First-principles data

(2×1)-reconstructed Si(100) surface with each dimer atom capped by one H, C atom (in C4F5; bonded to 2 C and F) of reacted hexafluorobutadiene (split into C4F5 (on Si) and F (on Si)), coverage 0.85 per nm² | HSE06 ΔSCF on r2SCAN+rVV10 geometries (remark: its lab check passed, but had no case like this; other products may be lower) | C 1s XPS binding energy referred to the vacuum level of the surface before adsorption and calibrated to a single measured peak 292.21 eV
In2O3 (amorphous), O atom (bonded to 3 In; 3.18 Å from the defect) at an O vacancy holding two H (charge +2; as one H on metal and a hydroxyl; the missing O was bonded to 4 In; nearest metals In at 2.0 Å, In at 2.1 Å, In at 2.7 Å, In at 2.8 Å and In at 3.8 Å) | DFT-r2SCAN (remark: not checked against measurements; a learned potential made the glass; without the cell's charged background, about 0.2 eV higher per unit of positive charge; with the core hole its sign may differ) | O 1s XPS binding energy shift (initial-state approximation) referenced to the mean of all O sites in the defect-free film 0.19 eV | O 1s BE shift (initial state only, same atom, defective minus pristine) 0.06 eV
second transition state in the aqueous cleavage of the B-O bond of B(OH)2-OSi(OH)3 (a cluster model of borosilicate glass) by F⁻, 3 further explicit waters, etchant at 1 mol/L, associative path; at this point: B-O breaks | ωB97M-V/SMD//B3LYP-D4 | B-O Wiberg bond order (bond to the leaving group) 0.17 | IAO atomic charge at the B centre 0.98 e | partial charge on the leaving oxygen from intrinsic atomic orbital analysis -1.03 e
gas-phase reaction Si(CH3)2(N(CH3)2)2 + B(OH)(OSiH3)2 → Si(CH3)2(N(CH3)2)(OB(OSiH3)2) + HN(CH3)2, second reactant: a molecular model of boron's hydroxyl; surface modeled: silica | ωB97M-V//ωB97X-D3(BJ) (remark: not checked against measurements; part of the path wasn't followed, so the barrier may be higher) | ΔH‡(298 K) relative to separated reactants on the singlet surface 39.1 kJ/mol
a single Cu adatom at an A step (with a square microfacet), with Ta in every second site of its edge, of Cu(111) | RPBE (remark: the same calculation in r2SCAN+rVV10 missed its lab check on metal adatoms; the added element's arrangement is assumed) | adatom binding energy at the foot of the step, relative to the free atom (negative if bound) -3.096 eV
TiN (100), bare, reaction [C5HF6O2]* + Ru(tmm)(CO)3 → [C5HF6O2]Ru(tmm)(CO)2* + CO (Ru(tmm)(CO)3 = tricarbonyl(trimethylenemethane)ruthenium) at a full inhibitor layer of hexafluoroacetylacetone (enol) (bound by Hhfac → C5HO2F6* + ½ H2; 2.8 per nm²), 1.78 nm² cell, gas at 10 Pa | transition-state theory on r2SCAN+rVV10 (remark: not checked against measurements; from a constrained structure, not a true saddle; its electronic state is in doubt; with estimated vibrations) | log10 of the prefactor of the reaction from the adsorbed state in s⁻¹ at 250 °C 11.3 | log10 of the rate constant from the adsorbed state in s⁻¹ at 250 °C -41.4
neutral complex [Ti(H2NSO3)(OH)3(H2O)2] in water, distorted octahedral, singlet, ligand bound by 1 amide N; ligand, in any protonation state: sulfamate | B3LYP-D4/C-PCM with no outer waters | bond length from Ti to the ligand's amide N 2.539 Å | shortest distance from Ti to a coordinated hydroxide oxygen 1.802 Å | length of the longest titanium–hydroxide bond 1.824 Å | titanium–water bond length 2.199 Å
the gas-phase dissociative electron attachment e⁻ + GaMe2(NHtBu) → GaMe(NHtBu) + CH3⁻ | r2SCAN-D4//ωB97X-D3(BJ) (remark: not checked against measurements) | thermodynamic threshold energy at 0 K 3.11 eV
gaseous TeO2F, name: fluorodioxotellurium | ωB97M-V//ωB97X-D3(BJ) | O 2p component of the MO hosting the attached electron after geometry relaxation of the anion 75 % | Te 5s component of the MO hosting the attached electron after geometry relaxation of the anion 9 % | Te 5p component of the MO hosting the attached electron after geometry relaxation of the anion 8 % | excess-electron MO fraction outside the free atoms' occupied AO shells (optimized anion) 5 % | r_rms of the extra electron's orbital in the relaxed anion 1.8 Å
clean amorphous InGaZnO4, F atom (bonded to C; F-C 1.35 Å; one of 5 alike) of intact adsorbed hexafluorobutadiene, coverage 0.86 per nm² | r2SCAN on r2SCAN+rVV10 geometries (remark: one small patch, and a learned potential made the glass; a bond of the surface opens) | Bader charge on F in the ground state -0.65 e | Bader charge of F with the core hole (hole charge included) 0.07 e | increase in the adsorbate's Bader electron population with the core hole (an overestimate of the charge transfer) 0.36 | range of initial-state F 1s core-level shifts among like atoms (max − min) 0.58 eV
ligand substitution in aqueous medium according to [Ag(H2O)4]⁺ + C2H3O2⁻ → [Ag(C2H3O2)(H2O)2] + 2 H2O, ligand, in any protonation state: acetate | PBE0-D3(BJ)/SMD//B3LYP-D4 with 12 explicit outer waters (remark: the same calculation in ωB97M-V/SMD missed its lab check; the method's mean absolute error on like measurements is 2.2 log units) | log10 K_assoc at T = 25 °C 1.3
He–In pair (neutral atoms, isolated), lowest electronic state found, the interaction energy over the bare nuclei's repulsion | scalar-relativistic r2SCAN (remark: not checked against measurements) | φ(r = 2.2 Å) 0.000515 | φ(r = 2.4 Å) 0.000301 | φ(r = 2.6 Å) 0.000174 | φ(r = 2.8 Å) 0.000100
InSb (F-43m), slip by 1/6[11-2] on (111), in the glide set, under 3% compressive strain along the plane's normal, counting the work against that constant stress | HSE06 on r2SCAN geometries (remark: not checked against measurements; the cell has little or no gap) | unstable SFE with out-of-plane relaxation only 1022 mJ/m² | γ-surface energy at the full slip vector, atoms relaxed only perpendicular to the slip plane 39.4 mJ/m²
Rh (Fm-3m, #225), unsupported (110) film with a thickness of 1.21 nm, made, 9 atomic layers, with 9.8 O atoms/nm² adsorbed in an ordered layer on the top face | RPBE on rescaled r2SCAN geometries (remark: this method missed its lab check on elements' work functions) | average work function of the top and bottom surfaces 5.73 eV
Mg-substituted polar orthorhombic ZrO2 with Mg on 3.12% of cation sites and 1.56% of the O sites vacant to compensate it, (001) film at -3% biaxial strain, one quasi-random Zr31MgO63 cell, lowest unconstrained path found for polarization reversal in 32 formula units | HSE06 on r2SCAN+rVV10 geometries | theoretical energy gap (at the transition state) 5.17 eV
Y,H-codoped t-Hf0.5Zr0.5O2 (P42/nmc) with 3.12% Y on the cation sublattice and 1.56% H on the anion sublattice, stress-free, one quasi-random Zr16Hf15YO63H cell | r2SCAN+rVV10 (remark: not checked against measurements) | ⟨ε∞⟩ 4.93